DFT results

CH₄ adsorbed at aminated monoclinic HfO₂(001) (bridging NH₂: 3.8 nm⁻², bridging OH: 3.8 nm⁻²), molecular adsorbate, areal density 0.95 nm⁻²; r2SCAN+rVV10 (remark: the surface is metastable, as it has a lower form); deformation energy of the surface 0.00 eV; deformation energy of the adsorbate 0.00 eV; interaction energy of the deformed adsorbate and surface -0.23 eV; nonlocal dispersion term of the adsorption energy -0.13 eV; zero-point energy change on adsorption 0.03 eV; highest harmonic wavenumber of the adsorbate 3136 cm-1
AlMe2(OiPr) adsorbed on bare bixbyite Y2O3(111), molecular adsorbate, areal density 0.52 nm⁻²; r2SCAN+rVV10; deformation energy of the surface 0.41 eV; deformation energy of the adsorbate 0.86 eV; interaction energy of the deformed adsorbate and surface -5.05 eV; nonlocal dispersion term of the adsorption energy -0.55 eV
HfI4 adsorbed on bare Ge(100), with buckled dimers (p(2×2)), coverage 0.78 per nm², intact; r2SCAN+rVV10; deformation energy of the surface 0.63 eV; deformation energy of the adsorbate 1.32 eV; interaction energy of the deformed adsorbate and surface -3.92 eV; nonlocal dispersion term of the adsorption energy -0.61 eV; zero-point energy change on adsorption 0.01 eV; highest harmonic wavenumber of the adsorbate 247 cm-1
Mo(C₆H₆)₂ adsorbed on hydroxylated monoclinic ZrO₂(1̄11) with 4.5 × 10¹⁴ bridging OH per cm², molecular adsorbate, areal density 0.75 nm⁻²; r2SCAN+rVV10; deformation energy of the surface 0.12 eV; deformation energy of the adsorbate 0.04 eV; interaction energy of the deformed adsorbate and surface -1.08 eV; nonlocal dispersion term of the adsorption energy -0.55 eV
AlCl₃ on a-Si₃N₄ with 4.3 NH₂ and 4.3 NH per nm², molecular adsorbate, areal density 0.86 nm⁻²; r2SCAN+rVV10 (remark: one small patch, and a learned potential made the glass; the surface is metastable, as it has a lower form); deformation energy of the surface 0.58 eV; deformation energy of the adsorbate 0.72 eV; interaction energy of the deformed adsorbate and surface -3.83 eV; nonlocal dispersion term of the adsorption energy -0.35 eV; zero-point energy change on adsorption 0.03 eV; highest harmonic wavenumber of the adsorbate 590 cm-1
BuPO3H2 adsorbed on dried amorphous SiO2, with strained, exposed Si and 1.4 free OH per nm², molecular adsorbate, areal density 0.69 nm⁻²; r2SCAN+rVV10 (remark: one small patch, and a learned potential made the glass; the surface is metastable, as it has a lower form; at best metastable, as a reacted form is lower in r2SCAN+rVV10); deformation energy of the surface 1.42 eV; deformation energy of the adsorbate 0.54 eV; interaction energy of the deformed adsorbate and surface -4.44 eV; nonlocal dispersion term of the adsorption energy -0.42 eV
SiHCl₃ on clean W(110), molecular adsorbate, areal density 0.88 nm⁻²; r2SCAN+rVV10 (remark: at best metastable, as a reacted form is lower in r2SCAN+rVV10); deformation energy of the surface 0.07 eV; deformation energy of the adsorbate 0.01 eV; interaction energy of the deformed adsorbate and surface -0.78 eV; nonlocal dispersion term of the adsorption energy -0.53 eV; zero-point energy change on adsorption 0.01 eV; highest harmonic wavenumber of the adsorbate 2286 cm-1
acetic acid adsorbed on fluorinated rutile TiO2(110), with 5.2 terminal F and 5.2 bridging F per nm², molecular adsorbate, areal density 0.87 nm⁻²; r2SCAN+rVV10 (remark: the surface is metastable, as it has a lower form); deformation energy of the surface 1.17 eV; deformation energy of the adsorbate 0.15 eV; interaction energy of the deformed adsorbate and surface -1.93 eV; nonlocal dispersion term of the adsorption energy -0.30 eV
NH2 adsorbed on amorphous Al2O3 with 7.2 OH per nm², coverage 0.90 per nm², intact; r2SCAN+rVV10 (remark: one small patch, and a learned potential made the glass; the surface is metastable, as it has a lower form); deformation energy of the surface 0.35 eV; deformation energy of the adsorbate 0.04 eV; interaction energy of the deformed adsorbate and surface -1.46 eV; nonlocal dispersion term of the adsorption energy -0.11 eV; zero-point energy change on adsorption 0.13 eV; highest harmonic wavenumber of the adsorbate 3550 cm-1
SiH2(NEt2)2 adsorbed on Si(100)-(2×1), with one OH and one H on each dimer, and every OH on the same side of the row, molecular adsorbate, areal density 0.42 nm⁻²; r2SCAN+rVV10; deformation energy of the surface 0.15 eV; deformation energy of the adsorbate 0.14 eV; interaction energy of the deformed adsorbate and surface -1.09 eV; nonlocal dispersion term of the adsorption energy -0.48 eV
EtI adsorbed on Co(0001), with a full layer of H in fcc hollows, molecular adsorbate, areal density 1.19 nm⁻²; r2SCAN+rVV10; deformation energy of the surface 0.00 eV; deformation energy of the adsorbate 0.00 eV; interaction energy of the deformed adsorbate and surface -0.41 eV; nonlocal dispersion term of the adsorption energy -0.30 eV
adsorbed F atom on the bare (111) surface of Cu₂O, 0.81 adsorbates per nm²; r2SCAN+rVV10 (remark: the gap nearly closes, so it's sensitive to the cell and method; distant slab atoms move, so it may depend on the cell's size; the surface is metastable, as it has a lower form); deformation energy of the surface 0.29 eV; interaction energy of the deformed adsorbate and surface -4.36 eV; nonlocal dispersion term of the adsorption energy -0.07 eV; zero-point energy change on adsorption 0.05 eV; highest harmonic wavenumber of the adsorbate 572 cm-1
HBr adsorbed on bare wurtzite-phase ZnO(101̄0), molecular adsorbate, areal density 0.75 nm⁻²; r2SCAN+rVV10 (remark: at best metastable, as a reacted form is lower in r2SCAN+rVV10); deformation energy of the surface 0.06 eV; deformation energy of the adsorbate 0.00 eV; interaction energy of the deformed adsorbate and surface -0.70 eV; nonlocal dispersion term of the adsorption energy -0.16 eV; zero-point energy change on adsorption 0.05 eV; highest harmonic wavenumber of the adsorbate 2538 cm-1
NH₃ on clean TiC(100), molecular adsorbate, areal density 0.82 nm⁻²; r2SCAN+rVV10; deformation energy of the surface 0.09 eV; deformation energy of the adsorbate 0.01 eV; interaction energy of the deformed adsorbate and surface -1.06 eV; nonlocal dispersion term of the adsorption energy -0.15 eV; zero-point energy change on adsorption 0.10 eV; highest harmonic wavenumber of the adsorbate 3586 cm-1
AlCl3 adsorbed on GaN(0001), with H on three in four of the top Ga atoms, molecular adsorbate, areal density 0.95 nm⁻²; r2SCAN+rVV10 (remark: partly dissociated, with a bond stretched by over 18%; the slab has an unscreened polarization field; a bond of the surface opens); deformation energy of the surface 1.43 eV; deformation energy of the adsorbate 2.26 eV; interaction energy of the deformed adsorbate and surface -6.04 eV; nonlocal dispersion term of the adsorption energy -0.45 eV; zero-point energy change on adsorption 0.03 eV; highest harmonic wavenumber of the adsorbate 565 cm-1
TiI₄ on clean Ir(111), molecular adsorbate, areal density 0.98 nm⁻²; r2SCAN+rVV10 (remark: partly dissociated, with a bond stretched by over 18%; at best metastable, as a reacted form is lower in r2SCAN+rVV10); deformation energy of the surface 0.33 eV; deformation energy of the adsorbate 3.72 eV; interaction energy of the deformed adsorbate and surface -8.54 eV; nonlocal dispersion term of the adsorption energy -1.36 eV; zero-point energy change on adsorption 0.00 eV; highest harmonic wavenumber of the adsorbate 291 cm-1
OsCp2 adsorbed on bare Cu(111), molecular adsorbate, areal density 1.14 nm⁻²; r2SCAN+rVV10; deformation energy of the surface 0.01 eV; deformation energy of the adsorbate 0.00 eV; interaction energy of the deformed adsorbate and surface -0.77 eV; nonlocal dispersion term of the adsorption energy -0.52 eV
CO on Ru(0001) with every fcc hollow filled by H, molecular adsorbate, areal density 0.99 nm⁻²; r2SCAN+rVV10; deformation energy of the surface 0.98 eV; deformation energy of the adsorbate 0.03 eV; interaction energy of the deformed adsorbate and surface -1.91 eV; nonlocal dispersion term of the adsorption energy -0.12 eV; zero-point energy change on adsorption 0.09 eV; highest harmonic wavenumber of the adsorbate 2046 cm-1
BuNH2 adsorbed on amorphous Si2N2O with 1.7 NH2, 3.4 OH and 3.4 NH per nm², coverage 0.85 per nm², intact; r2SCAN+rVV10 (remark: one small patch, and a learned potential made the glass; the surface is metastable, as it has a lower form); deformation energy of the surface 0.51 eV; deformation energy of the adsorbate 0.03 eV; interaction energy of the deformed adsorbate and surface -1.52 eV; nonlocal dispersion term of the adsorption energy -0.30 eV
H₂O on GaAs(110) with OH on all top Ga sites and H on all top As sites, one per site, molecular adsorbate, areal density 0.74 nm⁻²; r2SCAN+rVV10 (remark: the surface is metastable, as it has a lower form; at best metastable, as a reacted form is lower in r2SCAN+rVV10); deformation energy of the surface 0.07 eV; deformation energy of the adsorbate 0.02 eV; interaction energy of the deformed adsorbate and surface -0.79 eV; nonlocal dispersion term of the adsorption energy -0.09 eV; zero-point energy change on adsorption 0.09 eV; highest harmonic wavenumber of the adsorbate 3864 cm-1
TiCl₄/graphene (freestanding), molecular adsorbate, areal density 0.77 nm⁻²; r2SCAN+rVV10; deformation energy of the surface 0.00 eV; deformation energy of the adsorbate 0.00 eV; interaction energy of the deformed adsorbate and surface -0.40 eV; nonlocal dispersion term of the adsorption energy -0.28 eV; zero-point energy change on adsorption 0.01 eV; highest harmonic wavenumber of the adsorbate 499 cm-1
HfCp(NMe2)3 adsorbed on bare Mo(110), molecular adsorbate, areal density 0.89 nm⁻²; r2SCAN+rVV10; deformation energy of the surface 0.54 eV; deformation energy of the adsorbate 2.02 eV; interaction energy of the deformed adsorbate and surface -5.82 eV; nonlocal dispersion term of the adsorption energy -1.42 eV
SiMe3(NMe2) adsorbed on bare AlN(10-10), coverage 1.08 per nm², intact; r2SCAN+rVV10 (remark: at best metastable, as a reacted form is lower in r2SCAN+rVV10); deformation energy of the surface 0.34 eV; deformation energy of the adsorbate 0.45 eV; interaction energy of the deformed adsorbate and surface -2.69 eV; nonlocal dispersion term of the adsorption energy -0.55 eV
SiMe3(NMe2) adsorbed on hydroxylated β-Ga2O3(010), with 5.8 terminal OH and 5.8 bridging OH per nm², molecular adsorbate, areal density 0.73 nm⁻²; r2SCAN+rVV10; deformation energy of the surface 0.08 eV; deformation energy of the adsorbate 0.03 eV; interaction energy of the deformed adsorbate and surface -1.06 eV; nonlocal dispersion term of the adsorption energy -0.44 eV